DFT (r2SCAN) gives monoclinic Na2SHBr [P21/m, no. 11] a cell volume per atom of 20.8 Å3/atom.
DFT (r2SCAN) predicts that tetragonal AgVTi2 [P4/mmm, no. 123] has a cell volume per atom of 16.4 Å3/atom.
DFT (r2SCAN) gives Sr4Au3Sn [Pmm2] a cell volume per atom of 30.8 Å3/atom.
r2SCAN+rVV10 gives monoclinic Lu2NCl3 [C2/m, no. 12] a cell volume per atom of 21.1 Å3/atom.
DFT (r2SCAN) predicts that tetragonal CrCo3N4 [I-42m, no. 121] has a cell volume per atom of 10.0 Å3/atom.
DFT (r2SCAN) predicts that orthorhombic Rh5Nb [Cmmm, no. 65] has a cell volume per atom of 14.3 Å3/atom.
DFT (r2SCAN) predicts that InSiP3 [Pnma] has a cell volume per atom of 20.5 Å3/atom.
DFT (r2SCAN) gives cubic ZnFe4V [F-43m, no. 216] a cell volume per atom of 12.7 Å3/atom.
DFT (r2SCAN) gives tetragonal Pd4Ba2Ge3As [P-4m2, no. 115] a cell volume per atom of 21.2 Å3/atom.
r2SCAN+rVV10 gives orthorhombic Bi2PtKCs [Pmma, no. 51] a cell volume per atom of 36.9 Å3/atom.
r2SCAN+rVV10 predicts that monoclinic MgSrBr4 [P2/m, no. 10] has a cell volume per atom of 31.4 Å3/atom.
r2SCAN+rVV10 gives monoclinic AuLa6Te5 [C2/m, no. 12] a cell volume per atom of 33.2 Å3/atom.